Formula & Case & Functional & Remark & Molecular E_ads, negative for exothermic adsorption [eV] \\
\hline
bare TiN(100) & RuO4 adsorbed on a full inhibitor layer of 1,2,4-triazole (bound by triazole → C2H2N3* + ½ H2; 5.6 per nm²), 1.78 nm² cell & rev-vdW-DF2//r2SCAN+rVV10 & not checked against measurements & -0.40 \\
bare Cu(111) & HfCl4 adsorbed on a full inhibitor layer of 1-octanethiol (bound by OctSH → C8H17S* + ½ H2; 6.1 per nm²), 1.48 nm² cell & rev-vdW-DF2//r2SCAN+rVV10 & not checked against measurements & -0.29 \\
amorphous SiO2 with 4.1 OH per nm² & methoxo(methyl)bis(methylcyclopentadienyl)hafnium adsorbed on a full inhibitor layer of acetic acid (bound by AcOH + OH* → C2H3O2* + H2O; 3.4 per nm²), less one molecule per cell,, 1.45 nm² cell & ωB97M-V//r2SCAN+rVV10 & not checked against measurements; one patch of a glass that a learned potential made; the slab has a lower form & -1.15 \\
amorphous Al2O3 with 7.2 OH per nm² & bis(ethylcyclopentadienyl)ruthenium adsorbed on a full inhibitor layer of ethanol (bound by EtOH + OH* → C2H5O* + H2O; 5.4 per nm²), 1.11 nm² cell & optB88-vdW//r2SCAN+rVV10 & not checked against measurements; one patch of a glass that a learned potential made; the slab has a lower form & -1.00 \\